r2SCAN predicts that C2Hf4InTe [P-6m2] has a closest Hf–C contact distance of 2.30 Å, a closest Hf–Te contact distance of 2.92 Å and a closest Hf–In contact distance of 3.14 Å.
r2SCAN+rVV10 predicts that Cs2AgBr7 (cesium silver bromide) [I4/mmm] has a closest Ag–Br contact distance of 2.52 Å, a d_NN(Br–Br) of 2.64 Å and a closest Cs–Br contact distance of 3.85 Å.
r2SCAN+U predicts that CeFe2F8 (cerium iron fluoride) [Cm] has a closest Fe–F contact distance of 1.90 Å and a closest Ce–F contact distance of 2.22 Å.
r2SCAN predicts that Fe3NiN (iron nickel nitride) [Cmcm] has a closest Fe–N contact distance of 1.94 Å and a closest Fe–Ni contact distance of 2.41 Å.
r2SCAN predicts that Ra2CaWO6 [Fm-3m] has a closest W–O contact distance of 1.93 Å, a closest Ca–O contact distance of 2.32 Å and a closest Ra–O contact distance of 3.01 Å.
r2SCAN+rVV10 gives Na4ScPu3Se8 (sodium scandium plutonium selenide) [R-3m] a closest Sc–Se contact distance of 2.77 Å, a closest Pu–Se contact distance of 2.90 Å and a closest Na–Se contact distance of 2.98 Å.
r2SCAN predicts that SrMn3As3 (strontium manganese arsenide) [P63/m] has a closest Mn–As contact distance of 2.48 Å and a closest Sr–As contact distance of 3.31 Å.
r2SCAN gives Ag5SnSe5 (silver tin selenide) [C2/m] a closest Ag–Se contact distance of 2.59 Å and a closest Sn–Se contact distance of 2.72 Å.
r2SCAN predicts that Na2AcCrH8 [P-3m1] has a closest Cr–H contact distance of 1.70 Å, a closest Na–H contact distance of 2.23 Å and a closest Ac–H contact distance of 2.63 Å.
r2SCAN predicts that Sr3RhO6 (strontium rhodium oxide) [C2/m] has a closest Rh–O contact distance of 1.93 Å and a closest Sr–O contact distance of 2.39 Å.
r2SCAN gives MgVPt2 [P4/mmm] a closest V–Pt contact distance of 2.70 Å and a closest Mg–Pt contact distance of 2.77 Å.
r2SCAN predicts that the Ni-Pd-Ga compound NiPd6Ga2 [Fmmm] has a closest Pd–Ga contact distance of 2.52 Å and a closest Ni–Pd contact distance of 2.59 Å.
r2SCAN gives the V-Mn-Ru compound VMnRu2 [P4/mmm] a closest Mn–Ru contact distance of 2.59 Å and a closest V–Ru contact distance of 2.59 Å.
r2SCAN predicts that F8IRb [P4/nmm] has a closest I–F contact distance of 1.91 Å and a closest Rb–F contact distance of 3.00 Å.
r2SCAN gives NaTlW2O8 [P2/c] a closest W–O contact distance of 1.73 Å, a closest Tl–O contact distance of 2.16 Å and a closest Na–O contact distance of 2.34 Å.
r2SCAN+U predicts that MnGaAm2O6 (manganese gallium americium oxide) [P21/c] has a closest Ga–O contact distance of 1.90 Å, a closest Mn–O contact distance of 1.92 Å and a closest Am–O contact distance of 2.32 Å.
r2SCAN predicts that Li5NpO6 (lithium neptunium oxide) [C2/m] has a closest Np–O contact distance of 1.97 Å and a closest Li–O contact distance of 2.10 Å.
r2SCAN+U+rVV10 predicts that Rb2WBr4F2 [C2/m] has a closest W–F contact distance of 1.94 Å, a closest W–Br contact distance of 2.57 Å and a closest Rb–F contact distance of 2.88 Å.
r2SCAN gives LiTh2Si2 (lithium thorium silicide) [P4/mbm] a d_NN(Si–Si) of 2.39 Å, a closest Li–Si contact distance of 2.97 Å and a closest Th–Si contact distance of 3.03 Å.
r2SCAN gives ScNi5Sb (scandium nickel antimonide) [P4/mmm] a closest Ni–Sb contact distance of 2.52 Å, a d_NN(Ni–Ni) of 2.59 Å and a closest Sc–Ni contact distance of 2.59 Å.
r2SCAN predicts that BrCuH2KO6Se2 [P2/c] has a closest H–O contact distance of 1.00 Å, a closest Se–O contact distance of 1.71 Å, a closest Cu–O contact distance of 1.96 Å, a closest Cu–Br contact distance of 2.80 Å and a closest K–O contact distance of 2.85 Å.
r2SCAN predicts that the Ca-Au-Ga compound CaAu2Ga2 [I4/mmm] has a closest Au–Ga contact distance of 2.60 Å and a closest Ca–Au contact distance of 3.28 Å.
r2SCAN predicts that Zr6IrSb2 [P-62m] has a closest Zr–Ir contact distance of 2.68 Å and a closest Zr–Sb contact distance of 3.01 Å.
r2SCAN predicts that K4OsO5 (potassium osmium oxide) [C2] has a closest Os–O contact distance of 1.80 Å and a closest K–O contact distance of 2.55 Å.
r2SCAN gives Rb6CuF12 (rubidium copper fluoride) [R-3] a closest Cu–F contact distance of 1.91 Å, a d_NN(F–F) of 1.97 Å and a closest Rb–F contact distance of 2.75 Å.
r2SCAN gives the Nb-W-Al compound Nb6WAl [Amm2] a d_NN(Nb–Nb) of 2.78 Å, a closest Nb–W contact distance of 2.80 Å and a closest Nb–Al contact distance of 2.83 Å.
r2SCAN predicts that Ru6Ga5Sb (ruthenium gallium antimonide) [Immm] has a closest Ru–Ga contact distance of 2.57 Å and a closest Ru–Sb contact distance of 2.64 Å.
r2SCAN predicts that CrPd12Te3 (chromium palladium telluride) [P4/mmm] has a closest Cr–Pd contact distance of 2.77 Å, a d_NN(Pd–Pd) of 2.77 Å and a closest Pd–Te contact distance of 2.78 Å.
r2SCAN predicts that Ca2MnGaS5 (calcium manganese gallium sulfide) [Cmc21] has a closest Ga–S contact distance of 2.22 Å, a closest Mn–S contact distance of 2.43 Å and a closest Ca–S contact distance of 2.74 Å.
r2SCAN predicts that SrAgCrSe3 (strontium silver chromium selenide) [P21/m] has a closest Cr–Se contact distance of 2.51 Å, a closest Ag–Se contact distance of 2.59 Å and a closest Sr–Se contact distance of 3.14 Å.
r2SCAN+rVV10 gives TiCl4 (titanium chloride) [P21/c] a closest Ti–Cl contact distance of 2.17 Å.
r2SCAN predicts that BaSrGe (barium strontium germanide) [P4/nmm] has a closest Sr–Ge contact distance of 3.22 Å and a closest Ba–Ge contact distance of 3.23 Å.